Task: estimate the Boltzmann equation in r2SCAN+rVV10, with Se's mass set to 127.6 result for ErSeI (space group Pmmn) (temperature: 300, mass of: Se, mass: 127.6).
Answer: mean lattice thermal conductivity at 300 K by the Boltzmann equation in r2SCAN, with one element's mass changed 2.74 W/(m K), lattice thermal conductivity in its best direction at 300 K by the Boltzmann equation in r2SCAN, with one element's mass changed 4.18 W/(m K), lattice thermal conductivity in its worst direction at 300 K by the Boltzmann equation in r2SCAN, with one element's mass changed 0.51 W/(m K), ratio of the best direction's lattice thermal conductivity to the worst's at 300 K by the Boltzmann equation in r2SCAN, with one element's mass changed 8.14, mean lattice thermal conductivity with one isotope of each element at 300 K by the Boltzmann equation in r2SCAN, with one element's mass changed 2.77 W/(m K) and mean width of the phonons, as a share of their frequency, at 300 K by the Boltzmann equation in r2SCAN, with one element's mass changed 1.49 %

Task: estimate the HSE06 result for InAlN₂ (space group Pna2₁).
Answer: lattice thermal conductivity in its best direction at 300 K by the Boltzmann equation in HSE06 56.39 W/(m K) and rise in the lattice thermal conductivity in HSE06 at 300 K with one isotope of each element 0.5 %

Task: estimate the r2SCAN+rVV10 result for wurtzite-stannite Cu₂MgSiSe₄.
Answer: lattice thermal conductivity along a at 300 K by the Boltzmann equation in r2SCAN 3.72 W/(m K), lattice thermal conductivity along b at 300 K by the Boltzmann equation in r2SCAN 2.98 W/(m K), lattice thermal conductivity along c at 300 K by the Boltzmann equation in r2SCAN 3.68 W/(m K), free path beyond which half of the heat is carried at 300 K by the Boltzmann equation in r2SCAN 123.0 nm, mean lattice thermal conductivity with one isotope of each element at 300 K by the Boltzmann equation in r2SCAN 3.51 W/(m K) and share of the heat-carrying phonons' scattering that is by four-phonon collisions at 300 K by the Boltzmann equation in r2SCAN 14.1 %

Task: estimate the HSE06 result for BaCdF₄ (space group Cmc2₁).
Answer: theoretical least direct gap 6.32 eV

Task: estimate the r2SCAN+U result for GaVO₃ (space group R-3).
Answer: bulk modulus 229 GPa

Task: estimate the r2SCAN+rVV10 result for ZnAl₂Se₄(101) surface (space group I-4) (remark: may be polar).
Answer: surface energy 0.66 J/m²

Task: estimate the r2SCAN with independent particles and HSE06's gap, where absorption reaches 1 per μm result for TeO₃ (space group R-3c) (remark: by direct transitions alone, 0.27 eV above the indirect gap).
Answer: photon energy at which absorption reaches 1 per μm 2.89 eV

Q: What does r²SCAN give for Ti₃NbMn₃ (space group P-6m2)?
A: The bulk modulus is 103 GPa.

Q: What does r²SCAN give for Ca₂V₂O₇ (space group P-1)?
A: The lattice thermal conductivity along a at 300 K by the Boltzmann equation in r2SCAN is 2.71 W/(m K), the lattice thermal conductivity along b at 300 K by the Boltzmann equation in r2SCAN is 2.30 W/(m K), the lattice thermal conductivity along c at 300 K by the Boltzmann equation in r2SCAN is 2.14 W/(m K), the free path beyond which half of the heat is carried at 300 K by the Boltzmann equation in r2SCAN is 8.4 nm, the mean lattice thermal conductivity with one isotope of each element at 300 K by the Boltzmann equation in r2SCAN is 2.44 W/(m K) and the share of the heat-carrying phonons' scattering that is by four-phonon collisions at 300 K by the Boltzmann equation in r2SCAN is 12.9 %.

Q: What does r2SCAN+rVV10 give for Zr₂Se₃S₃ (space group Pm) (gap: own, wavelength: 589, thickness: 500)?
A: The theoretical height of the onset of absorption above the band gap is 0.51 eV, the theoretical Kane energy of the transition across the least direct gap is 0.00 eV, the refractive index at 589 nm is 3.14 and the birefringence at 589 nm is 0.846.

Q: What does r²SCAN give for Hf₃Os (space group I-42m)?
A: The theoretical band gap is 0.00 eV.

Task: estimate the G0W0 from r2SCAN result for LaTa₂O₆ (space group C2/m).
Answer: narrowing of the bands at the Fermi level by G0W0 from r2SCAN -13 %, occupied bandwidth by G0W0 from r2SCAN 1.19 eV and quasiparticle weight Z at the Fermi level by G0W0 from r2SCAN 0.636

Task: estimate the r2SCAN+rVV10 with the gap of HSE06, with independent particles result for V₂Si₂O₇ (space group Fd-3m).
Answer: film's extinction coefficient k at 193 nm 0.53 and film's refractive index n at 193 nm 2.34

Q: What does Eliashberg theory (on r2SCAN's linear response, with PBEsol's spin-orbit correction) give for Ce₂Tc (space group I4/mmm)?
A: The Sommerfeld coefficient γ in r2SCAN, with any correction for spin-orbit coupling is 8.49 mJ/(mol K²), the superconducting temperature by anisotropic Eliashberg theory in r2SCAN, with any correction for spin-orbit coupling is 0.0 K, the electron-phonon coupling λ is 0.27, the superconducting temperature by isotropic Eliashberg theory in r2SCAN, with any correction for spin-orbit coupling is 0.0 K, the product of λ and the phonons' mean square energy in r2SCAN, with any correction for spin-orbit coupling is 41 meV² and the logarithmic mean energy of the phonons that couple is 10.4 meV.

Task: estimate the an optimally tuned hybrid with spin-orbit coupling result for chalcopyrite ZnSiAs₂ (space group I-42d).
Answer: theoretical band gap 1.79 eV
Experiment gives it a band gap of 1.74 eV (chalcopyrite, 298 K, pseudodirect).

Task: estimate the r2SCAN+rVV10 result for RbPt₂Te₃ (space group R-3m).
Answer: formation energy -0.65 eV per atom